Simulation summary

## Au4In3Sn3 (P3m1), Ag substituting for Au (site 1 of 4), 1 in 12
optB88-vdW results
remark: doubtful: it includes the strain energy of another functional's geometry
substitution energy E_sub: 0.54 eV

## FeGe₂ (I4/mcm), Fe-site In (InFe), 1 out of 8
DFT-PBEsol results
substitution energy E_sub: 2.50 eV

## MnRh₂S₄ (I4₁/amd), Rh-site Al (AlRh), 1 out of 8
DFT-r2SCAN results
substitution energy E_sub: -1.85 eV

## BaSi₂ (P4₃32), Ba-site Y (YBa), 1 out of 8
N12 results
substitution energy E_sub: -0.09 eV

## A15 NiV₃, Ni-site Pb (Pb(Ni)), 1 out of 8
DFT-PBEsol results
substitution energy E_sub: 2.40 eV

## Rh₉Sc₂W (P4/mmm), W-site Nb (NbW), 1 out of 4
DFT-r2SCAN results
substitution energy E_sub: -1.07 eV

## Sc2NiAl8 (P4/mmm), Ti substituting for Sc, 1 in 8
PET-OMat-S (machine-learned potential) results
substitution energy E_sub: 0.37 eV

## AsBaCu (I4₁md), As-site Sb (SbAs), 1 out of 10
optB88-vdW results
substitution energy E_sub: 0.39 eV

## C₄N₃Na (P1̄), N-site P (PN) (site 1 of 3), 1 out of 18
DFT-PBEsol results
remark: doubtful: the cell isn't fully relaxed
substitution energy E_sub: 1.74 eV

## Ga5BAs6 (P1), Si substituting for As (site 5 of 6), 1 in 24
BEEF-vdW results
remark: doubtful: it includes the strain energy of another functional's geometry
substitution energy E_sub: 0.71 eV

## orthorhombic BaGe₂, Ba-site K (KBa) (9-fold site), 1 out of 16
DFT (LDA) results
remark: doubtful: it includes the strain energy of another functional's geometry
substitution energy E_sub: 1.77 eV

## IrPtSi₄ (Fddd), Si-site Sb (SbSi), 1 out of 16
DFT-HSE06 results
substitution energy E_sub: 1.30 eV

## AgCl₂Li (I4̄2d), Cl-site Se (SeCl), 1 out of 16
DFT-r2SCAN results
substitution energy E_sub: 2.28 eV

## CuAl2-type FeSn₂, Fe-site Na (NaFe), 1 out of 8
DFT-PBEsol results
remark: not the ground state
substitution energy E_sub: 1.09 eV

## LiNaPo (P4/nmm), Li-site Zn (ZnLi), 1 out of 8
TM results
remark: doubtful: it includes the strain energy of another functional's geometry
substitution energy E_sub: 2.25 eV

## CN₃Nb₂Ta₆ (P2/m), Nb-site Mo (MoNb), 1 out of 4
r²SCAN+SOC results
remark: doubtful: it includes the strain energy of another functional's geometry
substitution energy E_sub: 1.06 eV